First-principles data

- Ti3PtSi4 [Pm]: MS2 electronic density of states near the Fermi level (within about 0.2 eV) 0.577 states/eV per atom
- KLaSi4 [No. 47], +3% biaxial strain in the (100) plane: GGA-PBEsol electronic density of states near the Fermi level (within about 0.2 eV) 0.421 states/eV per atom
- Pt2Al3 [No. 164], at 16 GPa: r²SCAN electronic density of states near the Fermi level (within about 0.2 eV) 0.154 states/eV per atom, melting temperature T_m 1834 K; vs experiment: Pt2Al3 (P-3m1) at ambient pressure: melting point = 1521 °C, or 1794 K
- Cs2CuF6 [No. 225], -3% uniaxial strain along [111]: r2SCAN+D3(BJ) electronic density of states near the Fermi level (within about 0.2 eV) 0.604 states/eV per atom, spin polarisation near the Fermi level 100 %, maximum spin magnetic moment on a single atom 0.589 Bohr magnetons
- Ni3Sn2Sb2 [C2/m], +2% biaxial strain in the (100) plane, other dimensions held: optB88-vdW electronic density of states near the Fermi level (within about 0.2 eV) 0.518 states/eV per atom, total energy per atom referenced to zero strain 9.652 meV/atom, ⟨σ_∥⟩ (tension positive) 3.707 GPa
- CSi7 [No. 38]: r²SCAN electronic density of states near the Fermi level (within about 0.2 eV) 0.055 states/eV per atom
- Ni3Cu2Al5 [No. 123], +3% uniaxial strain along [110], other dimensions held: SCAN (remark: doubtful: the k-mesh, or the interpolation on it, may be too coarse) electronic density of states near the Fermi level (within about 0.2 eV) 0.266 states/eV per atom
- AuGaSeTe [P4mm]: AM05 electronic density of states near the Fermi level (within about 0.2 eV) 0.461 states/eV per atom, mean carrier speed at the Fermi energy 6.795 10⁵ m/s